Computed values

Formula & Symmetry & System & Method & Remark & E − E(FM start) [meV per Cr atom] \\
\hline
NaCrHfTe4 & Cm & spins alternating (001) planes & HISS & doubtful: it includes the strain energy of another functional's geometry & -14.61 \\
beta-CrPO$_4$ & - & AFM stacking of FM (010) layers & optB88-vdW & doubtful: it includes the strain energy of another functional's geometry & -10.12 \\
Zn$_3$CrSe$_4$ & P$\bar{4}$3m & AFM stacking of FM (001) layers & r2SCAN-L & doubtful: it includes the strain energy of another functional's geometry & 50.71 \\
CrW$_4$NbN$_6$ & P$\bar{6}$m2 & spin-unpolarized & DFT-LDA & doubtful: it includes the strain energy of another functional's geometry & -367.4 \\
PtCrF$_6$ & P$\bar{1}$ & AFM stacking of FM (001) layers & HISS & doubtful: it includes the strain energy of another functional's geometry & -29.84 \\
Cr$_2$Te$_2$BrI & Pmm2 & spin-unpolarized & MS0 & doubtful: it includes the strain energy of another functional's geometry & 2064 \\
InAlCr$_2$Se$_6$ & Cm & spin-unpolarized & rev-vdW-DF2 & - & 980.0 \\
GaCrBr$_2$F & P4/mmm & AFM stacking of FM (001) layers & r2SCAN meta-GGA & doubtful: it includes the strain energy of another functional's geometry & -11.53 \\
Ag$_2$Pt$_9$Cr & P4/mmm & spin-unpolarized & HSE06 hybrid DFT & doubtful: it includes the strain energy of another functional's geometry & 2260 \\
TaCrSr$_2$O$_6$ & P4/mbm & AFM stacking of FM (100) layers & HSE06 hybrid DFT & doubtful: it includes the strain energy of another functional's geometry & -94.62 \\
CrIBr$_2$ & C2 & spin-unpolarized & HSE06 hybrid DFT & doubtful: it includes the strain energy of another functional's geometry & 3331 \\
W2CrTe4Se2 & P3m1 & no spin & rev-vdW-DF2 & doubtful: the cells may differ in a second way, such as a distortion that only some of them made, so their differences needn't come from the stated change & -49.92 \\